{"compound": "C₁₄H₁₃CuN₃OS", "space_group": "P-1", "method": "r2SCAN+rVV10", "electron density of states mass [m_e]": 7.7, "effective density of conduction states at 300 K [per cm³]": 5.4e+20, "distance to the next conduction band of its spin [eV]": 0.00, "distance to the conduction bottom of the other spin [eV]": 0.74, "hole mass [m_e]": 4.2, "hole density of states mass [m_e]": 3.6}
{"compound": "B₂Co₁₃La₃", "space_group": "P6/mmm", "method": "r2SCAN", "resistivity times mean free path along worst axis [×10⁻¹⁶ Ω m²]": 19.0, "spin polarisation of current [%]": 50}
{"compound": "Ca₂EuI₆", "space_group": "C2/m", "method": "HSE06", "calculated least direct gap [eV]": 3.13, "calculated band gap with spin-orbit coupling [eV]": 2.87}
{"compound": "Ba₆Mg₅Sr", "space_group": "Immm", "method": "r2SCAN", "formation energy [eV/atom]": -0.02}